Compound  System  Method  Remark  Result
amorphous In-Ga-Zn-O (In:Ga:Zn = 2:1:3)  O atom (neighbours Ga at 1.87 Å (which has 4 O), Ga at 1.92 Å (4 O), Zn at 2.00 Å (4 O); 1.8 Å from the defect) at an O vacancy (charge +2; the missing O was bonded to 1 In, 1 Ga and 2 Zn; nearest metals Zn at 2.2 Å, Ga at 2.3 Å, Zn at 2.4 Å, In at 2.6 Å and Zn at 3.4 Å), 1 eV smearing, energy calibration from the experimental ZnO peak position  r2SCAN with half a core hole  not checked against measurements; a learned potential made the glass  σ_peak of the O K-edge absorption (single peak) 1.22 Mb
amorphous In2O3  O atom (neighbours In at 2.05 Å (which has 4 O), In at 2.09 Å (5 O), In at 2.10 Å (6 O); 2.91 Å from the defect) at an O vacancy (charge 0; the missing O was bonded to 4 In; nearest metals In at 1.9 Å, In at 2.1 Å, In at 2.3 Å, In at 2.8 Å and In at 3.9 Å), 1 eV broadening, energy scale calibrated to ZnO's measured peak  r2SCAN with half a core hole  not checked against measurements; a learned potential made the glass; the structure isn't a minimum in HSE06; it may ionize in a larger cell  maximum cross-section σ_max of the 1st of 2 O K-edge absorption peaks 0.94 Mb; oxygen K-edge photoabsorption cross section at peak 2 of 2 0.88 Mb
amorphous In-Ga-Zn-O (In:Ga:Zn = 3:2:1)  O atom (neighbours In at 2.03 Å (which has 7 O), In at 2.07 Å (6 O), In at 2.07 Å (6 O)), pristine structure from quench run 4, 1 eV line broadening, absolute energy scale set by the measured peak of ZnO  r2SCAN with half a core hole  not checked against measurements; a learned potential made the glass  maximum cross-section σ_max of the 1st of 3 O K-edge absorption peaks 1.07 Mb; oxygen K-edge photoabsorption cross section at peak 2 of 3 1.10 Mb; oxygen K-edge X-ray absorption cross section at peak 3 of 3 0.45 Mb
amorphous In-Ga-Zn-O (In:Ga:Zn = 5:1:3)  O atom (neighbours In at 2.06 Å (which has 4 O), In at 2.21 Å (6 O), In at 2.24 Å (5 O), In at 2.25 Å (6 O); 2.52 Å from the defect) at an O vacancy (charge +2; the missing O was bonded to 3 In and 1 Zn; nearest metals Zn at 2.2 Å, In at 2.4 Å, In at 2.5 Å, In at 2.6 Å and In at 3.0 Å), 1 eV smearing, energy calibration from the experimental ZnO peak position  r2SCAN with a full core hole  not checked against measurements; a learned potential made the glass  maximum cross-section σ_max of the 1st of 4 O K-edge absorption peaks 0.98 Mb; oxygen K-edge photoabsorption cross section at peak 2 of 4 0.92 Mb; oxygen K-edge X-ray absorption cross section at peak 3 of 4 0.58 Mb; O K-edge XAS peak cross-section (peak 4 of 4) 0.46 Mb
amorphous In-Zn mixed oxide with a molar In-to-Zn ratio of 5:1  O atom (neighbours Zn at 1.92 Å (which has 4 O), Zn at 2.07 Å (5 O), In at 2.08 Å (5 O)), pristine structure from quench run 7, 1 eV line broadening, absolute energy scale set by the measured peak of ZnO  r2SCAN with a full core hole  not checked against measurements; a learned potential made the glass  σ_peak of the O K-edge absorption (single peak) 1.06 Mb
amorphous Ga-Zn mixed oxide with a molar Ga-to-Zn ratio of 5:1  O atom (neighbours Ga at 1.80 Å (which has 4 O), Ga at 1.92 Å (6 O), Zn at 1.95 Å (4 O)), pristine structure from quench run 7, 1 eV line broadening, absolute energy scale set by the measured peak of ZnO  LAK with a full core hole on r2SCAN geometries  not checked against measurements; a learned potential made the glass  maximum cross-section σ_max of the 1st of 3 O K-edge absorption peaks 0.85 Mb; oxygen K-edge photoabsorption cross section at peak 2 of 3 1.04 Mb; oxygen K-edge X-ray absorption cross section at peak 3 of 3 0.35 Mb
amorphous In-Zn mixed oxide with a molar In-to-Zn ratio of 1:2  O atom (neighbours Zn at 1.96 Å (which has 4 O), Zn at 2.01 Å (4 O), Zn at 2.02 Å (4 O), In at 2.13 Å (5 O)), pristine structure from quench run 6, 1 eV line broadening, absolute energy scale set by the measured peak of ZnO  r2SCAN with half a core hole  not checked against measurements; a learned potential made the glass  maximum cross-section σ_max of the 1st of 2 O K-edge absorption peaks 1.14 Mb; oxygen K-edge photoabsorption cross section at peak 2 of 2 0.92 Mb
amorphous In-Ga mixed oxide with a molar In-to-Ga ratio of 1:1  O atom (neighbours In at 2.04 Å (which has 5 O), In at 2.10 Å (6 O), In at 2.11 Å (6 O)), pristine structure from quench run 5, 1 eV line broadening, absolute energy scale set by the measured peak of ZnO  r2SCAN with a full core hole  not checked against measurements; a learned potential made the glass  maximum cross-section σ_max of the 1st of 3 O K-edge absorption peaks 0.81 Mb; oxygen K-edge photoabsorption cross section at peak 2 of 3 1.09 Mb; oxygen K-edge X-ray absorption cross section at peak 3 of 3 0.33 Mb
amorphous In-Ga mixed oxide with a molar In-to-Ga ratio of 2:1  O atom (neighbours Ga at 2.02 Å (which has 5 O), Ga at 2.02 Å (5 O), In at 2.11 Å (5 O), In at 2.36 Å (6 O); 3.03 Å from the defect) at an O vacancy (charge 0; the missing O was bonded to 2 In and 2 Ga; nearest metals In at 1.8 Å, Ga at 1.8 Å, In at 2.1 Å, Ga at 2.3 Å and Ga at 3.7 Å), 1 eV smearing, energy calibration from the experimental ZnO peak position  r2SCAN with a full core hole  not checked against measurements; a learned potential made the glass  maximum cross-section σ_max of the 1st of 3 O K-edge absorption peaks 0.93 Mb; oxygen K-edge photoabsorption cross section at peak 2 of 3 0.82 Mb; oxygen K-edge X-ray absorption cross section at peak 3 of 3 0.75 Mb
amorphous In-Ga-Zn-O (In:Ga:Zn = 3:1:1)  O atom (of a hydroxyl; neighbours Zn at 1.98 Å (which has 4 O), In at 2.10 Å (5 O); H at 0.973 Å; 0.97 Å from the defect) at interstitial H (charge +1; as a hydroxyl; nearest metals Zn at 2.4 Å, In at 2.6 Å, In at 2.7 Å, In at 2.8 Å and In at 3.4 Å), 1 eV smearing, energy calibration from the experimental ZnO peak position  LAK with a full core hole on r2SCAN geometries  not checked against measurements; a learned potential made the glass  σ_peak of the O K-edge absorption (single peak) 1.45 Mb
amorphous Ga-Zn mixed oxide with a molar Ga-to-Zn ratio of 1:2  O atom (of a hydroxyl; neighbours Ga at 1.88 Å (which has 4 O), Zn at 1.99 Å (4 O); H at 0.989 Å; 0.99 Å from the defect) at interstitial H (charge +1; as a hydroxyl; nearest metals Ga at 2.4 Å, Zn at 2.4 Å, Zn at 2.4 Å, Zn at 2.7 Å and Zn at 2.9 Å), 1 eV smearing, energy calibration from the experimental ZnO peak position  r2SCAN with half a core hole  not checked against measurements; a learned potential made the glass; includes a lasting rearrangement of the glass  maximum cross-section σ_max of the 1st of 3 O K-edge absorption peaks 0.62 Mb; oxygen K-edge photoabsorption cross section at peak 2 of 3 1.48 Mb; oxygen K-edge X-ray absorption cross section at peak 3 of 3 1.55 Mb
amorphous InGaZnO4 (cooled at 3 K/ps)  O atom (neighbours Ga at 1.86 Å (which has 4 O), Ga at 1.89 Å (4 O), In at 2.17 Å (4 O); 2.4 Å from the defect) at an O vacancy (charge 0; the missing O was bonded to 2 In and 1 Ga; nearest metals In at 1.4 Å, In at 2.3 Å, Ga at 2.4 Å, In at 3.1 Å and Zn at 3.2 Å), 1 eV broadening, energy scale calibrated to ZnO's measured peak  LAK with a full core hole on r2SCAN geometries  not checked against measurements; a learned potential made the glass  maximum cross-section σ_max of the 1st of 3 O K-edge absorption peaks 1.00 Mb; oxygen K-edge photoabsorption cross section at peak 2 of 3 0.91 Mb; oxygen K-edge X-ray absorption cross section at peak 3 of 3 0.41 Mb
amorphous In-Zn mixed oxide with a molar In-to-Zn ratio of 1:3  O atom (of a hydroxyl; neighbours Zn at 2.02 Å (which has 4 O), Zn at 2.06 Å (4 O), In at 2.20 Å (5 O); H at 0.990 Å; 0.99 Å from the defect) at interstitial H (charge +1; as a hydroxyl; nearest metals Zn at 2.4 Å, Zn at 2.4 Å, Zn at 2.6 Å, Zn at 2.6 Å and In at 2.6 Å), 1 eV smearing, energy calibration from the experimental ZnO peak position  r2SCAN with a full core hole  not checked against measurements; a learned potential made the glass  σ_peak of the O K-edge absorption (single peak) 1.59 Mb
amorphous In-Ga-Zn-O (In:Ga:Zn = 1:2:1)  O atom (of a hydroxyl; neighbours In at 2.17 Å (which has 5 O), In at 2.26 Å (6 O), Zn at 2.26 Å (5 O); H at 0.971 Å; 0.97 Å from the defect) at interstitial H (charge +1; as a hydroxyl; nearest metals In at 2.6 Å, Zn at 2.7 Å, In at 2.8 Å, Zn at 2.9 Å and In at 3.0 Å), 1 eV smearing, energy calibration from the experimental ZnO peak position  r2SCAN with a full core hole  not checked against measurements; a learned potential made the glass  maximum cross-section σ_max of the 1st of 3 O K-edge absorption peaks 1.35 Mb; oxygen K-edge photoabsorption cross section at peak 2 of 3 0.60 Mb; oxygen K-edge X-ray absorption cross section at peak 3 of 3 0.50 Mb
amorphous In-Zn mixed oxide with a molar In-to-Zn ratio of 1:5  O atom (neighbours Zn at 1.98 Å (which has 4 O), Zn at 1.98 Å (5 O), Zn at 2.10 Å (4 O), In at 2.22 Å (5 O)), pristine structure from quench run 1, 1 eV line broadening, absolute energy scale set by the measured peak of ZnO  r2SCAN with a full core hole  not checked against measurements; a learned potential made the glass  maximum cross-section σ_max of the 1st of 3 O K-edge absorption peaks 1.13 Mb; oxygen K-edge photoabsorption cross section at peak 2 of 3 0.52 Mb; oxygen K-edge X-ray absorption cross section at peak 3 of 3 0.55 Mb
amorphous In-Ga-Zn oxide (In:Ga:Zn = 1:4:1)  O atom (of a hydroxyl; neighbours Ga at 1.84 Å (which has 5 O), Zn at 1.93 Å (4 O); H at 0.993 Å; 0.99 Å from the defect) at interstitial H (charge +1; as a hydroxyl; nearest metals Zn at 2.5 Å, Ga at 2.5 Å, Ga at 2.6 Å, Zn at 2.6 Å and Ga at 2.7 Å), 1 eV broadening, energy scale calibrated to ZnO's measured peak  r2SCAN with a full core hole  not checked against measurements; a learned potential made the glass  σ_peak of the O K-edge absorption (single peak) 1.54 Mb
amorphous In-Ga-Zn-O (In:Ga:Zn = 1:1:4)  O atom (neighbours Zn at 1.88 Å (which has 3 O), Zn at 1.99 Å (4 O), In at 2.22 Å (5 O), In at 2.39 Å (6 O); 2.98 Å from the defect) at an O vacancy (charge +2; the missing O was bonded to 1 Ga and 2 Zn; nearest metals Zn at 2.1 Å, Zn at 2.3 Å, Ga at 2.9 Å, Zn at 3.1 Å and Zn at 3.2 Å), 1 eV smearing, energy calibration from the experimental ZnO peak position  r2SCAN with half a core hole  not checked against measurements; a learned potential made the glass  maximum cross-section σ_max of the 1st of 3 O K-edge absorption peaks 1.18 Mb; oxygen K-edge photoabsorption cross section at peak 2 of 3 0.97 Mb; oxygen K-edge X-ray absorption cross section at peak 3 of 3 0.43 Mb
amorphous In-Ga-Zn oxide (In:Ga:Zn = 4:1:1)  O atom (neighbours Zn at 1.97 Å (which has 5 O), Ga at 1.97 Å (4 O), In at 2.19 Å (3 O), In at 2.22 Å (6 O); 3.6 Å from the defect) at an O vacancy (charge 0; the missing O was bonded to 3 In; nearest metals In at 1.5 Å, In at 2.3 Å, In at 2.8 Å, In at 3.8 Å and In at 3.9 Å), 1 eV broadening, energy scale calibrated to ZnO's measured peak  LAK with a full core hole on r2SCAN geometries  not checked against measurements; a learned potential made the glass; includes a lasting rearrangement of the glass  maximum cross-section σ_max of the 1st of 3 O K-edge absorption peaks 0.98 Mb; oxygen K-edge photoabsorption cross section at peak 2 of 3 0.88 Mb; oxygen K-edge X-ray absorption cross section at peak 3 of 3 0.45 Mb
a-Ga2O3  O atom (neighbours Ga at 1.79 Å (which has 4 O), Ga at 1.88 Å (5 O), Ga at 1.99 Å (5 O); 1.44 Å from the defect) at an O vacancy (charge +2; the missing O was bonded to 3 Ga; nearest metals Ga at 1.6 Å, Ga at 2.1 Å, Ga at 2.2 Å, Ga at 3.1 Å and Ga at 3.3 Å), 1 eV smearing, energy calibration from the experimental ZnO peak position  r2SCAN with half a core hole  not checked against measurements; a learned potential made the glass; includes a lasting rearrangement of the glass  maximum cross-section σ_max of the 1st of 4 O K-edge absorption peaks 1.48 Mb; oxygen K-edge photoabsorption cross section at peak 2 of 4 0.98 Mb; oxygen K-edge X-ray absorption cross section at peak 3 of 4 0.77 Mb; O K-edge XAS peak cross-section (peak 4 of 4) 0.53 Mb
amorphous In-Ga oxide (In:Ga = 3:1)  O atom (of a hydroxyl; neighbours Ga at 2.05 Å (which has 6 O), In at 2.15 Å (6 O); H at 0.973 Å; 0.97 Å from the defect) at interstitial H (charge +1; as a hydroxyl; nearest metals Ga at 2.2 Å, In at 2.6 Å, In at 3.0 Å, Ga at 3.1 Å and In at 3.2 Å), 1 eV broadening, energy scale calibrated to ZnO's measured peak  LAK with a full core hole on r2SCAN geometries  not checked against measurements; a learned potential made the glass  maximum cross-section σ_max of the 1st of 4 O K-edge absorption peaks 1.32 Mb; oxygen K-edge photoabsorption cross section at peak 2 of 4 0.62 Mb; oxygen K-edge X-ray absorption cross section at peak 3 of 4 0.51 Mb; O K-edge XAS peak cross-section (peak 4 of 4) 0.52 Mb
amorphous In-Ga-Zn-O (In:Ga:Zn = 2:3:1)  O atom (neighbours Ga at 1.88 Å (which has 4 O), Ga at 1.93 Å (5 O), Zn at 2.17 Å (5 O), In at 2.29 Å (6 O)), pristine structure from quench run 5, 1 eV line broadening, absolute energy scale set by the measured peak of ZnO  r2SCAN with half a core hole  not checked against measurements; a learned potential made the glass  maximum cross-section σ_max of the 1st of 3 O K-edge absorption peaks 1.02 Mb; oxygen K-edge photoabsorption cross section at peak 2 of 3 1.01 Mb; oxygen K-edge X-ray absorption cross section at peak 3 of 3 0.91 Mb
amorphous Ga-Zn oxide (Ga:Zn = 2:1)  mean spectrum of 8 random O atoms, defect-free, quenched sample 1, 1 eV broadening, energy scale calibrated to ZnO's measured peak  r2SCAN with a full core hole  not checked against measurements; a learned potential made the glass  σ_peak of the O K-edge absorption (single peak) 1.11 Mb
amorphous Ga-Zn mixed oxide with a molar Ga-to-Zn ratio of 1:5  O atom (neighbours Ga at 1.87 Å (which has 4 O), Zn at 1.96 Å (4 O), Zn at 1.99 Å (4 O), Ga at 2.21 Å (5 O)), pristine structure from quench run 6, 1 eV line broadening, absolute energy scale set by the measured peak of ZnO  r2SCAN with a full core hole  not checked against measurements; a learned potential made the glass  maximum cross-section σ_max of the 1st of 3 O K-edge absorption peaks 1.10 Mb; oxygen K-edge photoabsorption cross section at peak 2 of 3 0.62 Mb; oxygen K-edge X-ray absorption cross section at peak 3 of 3 0.38 Mb
amorphous In-Zn mixed oxide with a molar In-to-Zn ratio of 2:1  O atom (neighbours Zn at 1.92 Å (which has 3 O), In at 2.06 Å (6 O), In at 2.09 Å (4 O); 2.63 Å from the defect) at an O vacancy (charge +2; the missing O was bonded to 3 In; nearest metals In at 2.4 Å, In at 2.5 Å, Zn at 2.8 Å, In at 3.2 Å and In at 3.4 Å), 1 eV smearing, energy calibration from the experimental ZnO peak position  r2SCAN with half a core hole  not checked against measurements; a learned potential made the glass  maximum cross-section σ_max of the 1st of 2 O K-edge absorption peaks 1.19 Mb; oxygen K-edge photoabsorption cross section at peak 2 of 2 0.70 Mb
amorphous In-Ga-Zn-O (In:Ga:Zn = 1:1:2)  O atom (neighbours Ga at 1.79 Å (which has 4 O), Zn at 1.97 Å (4 O), In at 2.06 Å (5 O); 2.7 Å from the defect) at an O vacancy (charge +2; the missing O was bonded to 2 Ga and 1 Zn; nearest metals Zn at 2.6 Å, Ga at 2.9 Å, Ga at 3.0 Å, Zn at 3.1 Å and Zn at 3.2 Å), 1 eV smearing, energy calibration from the experimental ZnO peak position  r2SCAN with a full core hole  not checked against measurements; a learned potential made the glass; includes a lasting rearrangement of the glass  maximum cross-section σ_max of the 1st of 3 O K-edge absorption peaks 1.02 Mb; oxygen K-edge photoabsorption cross section at peak 2 of 3 0.37 Mb; oxygen K-edge X-ray absorption cross section at peak 3 of 3 0.45 Mb
amorphous In-Ga mixed oxide with a molar In-to-Ga ratio of 1:5  O atom (of a hydroxyl; neighbours Ga at 1.90 Å (which has 4 O), In at 2.27 Å (6 O), In at 2.35 Å (6 O); H at 0.972 Å; 0.97 Å from the defect) at interstitial H (charge +1; as a hydroxyl; nearest metals Ga at 2.3 Å, In at 2.6 Å, Ga at 2.7 Å, In at 2.9 Å and In at 2.9 Å), 1 eV smearing, energy calibration from the experimental ZnO peak position  LAK with a full core hole on r2SCAN geometries  not checked against measurements; a learned potential made the glass  maximum cross-section σ_max of the 1st of 3 O K-edge absorption peaks 1.36 Mb; oxygen K-edge photoabsorption cross section at peak 2 of 3 0.76 Mb; oxygen K-edge X-ray absorption cross section at peak 3 of 3 0.44 Mb
amorphous In-Ga oxide (In:Ga = 1:2)  O atom (neighbours Ga at 1.80 Å (which has 4 O), Ga at 1.86 Å (4 O), In at 2.22 Å (5 O)), defect-free, quenched sample 8, 1 eV broadening, energy scale calibrated to ZnO's measured peak  r2SCAN with half a core hole  not checked against measurements; a learned potential made the glass  maximum cross-section σ_max of the 1st of 2 O K-edge absorption peaks 0.83 Mb; oxygen K-edge photoabsorption cross section at peak 2 of 2 1.27 Mb
amorphous In-Ga-Zn oxide (In:Ga:Zn = 5:1:6)  O atom (of a hydroxyl; neighbours Zn at 2.04 Å (which has 4 O), Zn at 2.22 Å (5 O), In at 2.52 Å (6 O); H at 0.970 Å; 0.97 Å from the defect) at interstitial H (charge +1; as a hydroxyl; nearest metals Zn at 2.4 Å, Ga at 2.6 Å, Zn at 2.6 Å, Zn at 2.7 Å and In at 2.8 Å), 1 eV broadening, energy scale calibrated to ZnO's measured peak  r2SCAN with half a core hole  not checked against measurements; a learned potential made the glass  σ_peak of the O K-edge absorption (single peak) 1.38 Mb
amorphous In-Ga-Zn-O (In:Ga:Zn = 1:3:2)  O atom (of a hydroxyl; neighbours Ga at 2.01 Å (which has 5 O), Zn at 2.14 Å (4 O), In at 2.33 Å (6 O); H at 0.985 Å; 0.98 Å from the defect) at interstitial H (charge +1; as a hydroxyl; nearest metals Ga at 2.5 Å, Zn at 2.7 Å, In at 2.8 Å, Ga at 3.4 Å and Ga at 3.4 Å), 1 eV smearing, energy calibration from the experimental ZnO peak position  LAK with a full core hole on r2SCAN geometries  not checked against measurements; a learned potential made the glass  σ_peak of the O K-edge absorption (single peak) 1.48 Mb
amorphous In-Ga-Zn-O (In:Ga:Zn = 2:1:1)  O atom (of a hydroxyl; neighbours Ga at 1.89 Å (which has 4 O), In at 2.22 Å (6 O); H at 0.966 Å; 0.97 Å from the defect) at interstitial H (charge +1; as a hydroxyl; nearest metals Ga at 2.5 Å, In at 2.7 Å, In at 3.0 Å, In at 3.3 Å and Zn at 3.5 Å), 1 eV smearing, energy calibration from the experimental ZnO peak position  LAK with a full core hole on r2SCAN geometries  not checked against measurements; a learned potential made the glass  maximum cross-section σ_max of the 1st of 2 O K-edge absorption peaks 1.81 Mb; oxygen K-edge photoabsorption cross section at peak 2 of 2 0.70 Mb
amorphous In-Ga-Zn-O (In:Ga:Zn = 2:1:2)  O atom (neighbours Ga at 1.91 Å (which has 4 O), Zn at 2.02 Å (4 O), Zn at 2.15 Å (4 O), In at 2.18 Å (5 O); 2.38 Å from the defect) at an O vacancy (charge +2; the missing O was bonded to 1 In, 1 Ga and 2 Zn; nearest metals Ga at 2.1 Å, Zn at 2.4 Å, In at 2.6 Å, Zn at 2.8 Å and In at 3.1 Å), 1 eV smearing, energy calibration from the experimental ZnO peak position  r2SCAN with half a core hole  not checked against measurements; a learned potential made the glass; includes a lasting rearrangement of the glass  maximum cross-section σ_max of the 1st of 4 O K-edge absorption peaks 1.14 Mb; oxygen K-edge photoabsorption cross section at peak 2 of 4 1.08 Mb; oxygen K-edge X-ray absorption cross section at peak 3 of 4 0.61 Mb; O K-edge XAS peak cross-section (peak 4 of 4) 0.51 Mb